DFT results

Calculations on the (110) surface of Nb-Rh compound NbRh in P4/mmm, no. 123 (6.0 Å slab) with r²SCAN yield a work function of 4.4 eV. Calculations on the (010) surface of chromium titanium hafnium nitride CrTiHfN3 in Imm2, no. 44 (8.6 Å slab) with r2SCAN+rVV10 yield a work function of 2.9 eV. Calculations on the (110) surface of Cr2CoAl in F-43m (4.0 Å film) with GGA-PBE (remark: doubtful) yield a work function of 4.5 eV. With RPBE, we obtain for the (100) surface of WVO4 in Cmmm (13.3 Å film) a work function of 4.5 eV. Calculations on the (311) surface of Pd-Al compound PdAl2 in Fm-3m, no. 225 (8.9 Å slab) with r²SCAN yield a work function of 4.4 eV. Calculations on Ir(111) (4.5 Å slab) with GGA-PBE yield a work function of 5.4 eV. Experimentally, it has a work function of 5.79 eV (fcc, (111) face, field emission). With AM05, we obtain for the (110) surface of hafnium titanium silicide HfTiSi4 in F222, no. 22 (4.2 Å slab) a work function of 3.3 eV. With optB86b-vdW, we obtain for a thin (001)-oriented layer of In (t ≈ 7 Å, outermost In atoms replaced with Al) a work function of 3.9 eV. Calculations on the (11-20) surface of V2AlC MAX phase in P63/mmc (5.8 Å film) with GGA-PBEsol yield a work function of 4.0 eV. Calculations on a neutral indium vacancy (VIn) (site 2 of 2) in a sheet of BiIn2SbTe6 (simulation box of 20 atoms) with HSE (remark: doubtful) yield a work function of 4.7 eV. Calculations on the (110) surface of scandium tantalum germanide ScTaGe4 in F222, no. 22 (6.6 Å slab) with r²SCAN yield a work function of 4.6 eV. With GGA-PBEsol, we obtain for the (100) surface of lithium iron fluoride LiFeF4 in Cmmm, no. 65 (9.7 Å slab) (remark: not the ground state) a work function of 8.0 eV. With GGA-PBE, we obtain for the (100) surface of potassium nickel iron arsenide KNiFeAs2 in I-4m2, no. 119 (3.8 Å slab) (remark: doubtful) a work function of 4.3 eV. With GGA-PBE, we obtain for a thin (100)-oriented layer of titanium molybdenum silicide TiMoSi2 (≈8-Å-thick layer with the outermost Ti substituted by Zr, indices in the ordered crystal's lattice basis) a work function of 3.8 eV. Calculations on an atomically thin sheet of Sn2TeS2Se in Cm, no. 8 (2-layer slab) with PBE+D3(BJ) (remark: doubtful) yield a work function of 5.4 eV. With DFT-LDA, we obtain for orthorhombic WP2(010) (5.6 Å slab) a work function of 5.2 eV.